First-principles data

| Formula | Symmetry | Theory | CIE L* | CIE 1976 a* coordinate | b* coordinate in CIELAB colour space | Chroma C* |
|---|---|---|---|---|---|---|
| CeCoCd | Cmcm | r²SCAN | 82 | 1 | 0.00 | 1 |
| HfTi2Pt9 | P4/mmm | r²SCAN | 83 | -1 | 0.00 | 1 |
| T2-Nb5SiB2 | - | r²SCAN | 77 | -1 | 3 | 3 |
| Sr2InAl | P4/mmm | r²SCAN | 81 | 2 | -6 | 6 |
| PrNiGe2 | Cmcm | r²SCAN | 74 | 1 | 0.00 | 1 |
| La2PtSi | Amm2 | r²SCAN | 76 | 1 | 8 | 8 |
| AgGa2Sn2 | P4/mbm | r²SCAN | 92 | 1 | -1 | 2 |
| AgAu5Sn6 | C2/m | r²SCAN | 91 | 1 | 4 | 5 |
| Hf2Co3Si4 | Cmce | r²SCAN | 72 | 1 | 1 | 1 |
| Y2BiSb | R-3m | r2SCAN+rVV10 | 69 | 1 | 0.00 | 1 |
| Co3ZnAl2 | P4/mmm | r²SCAN | 76 | 2 | 0.00 | 2 |
| SmRuSi | P4/nmm | r²SCAN | 73 | -5 | -1 | 5 |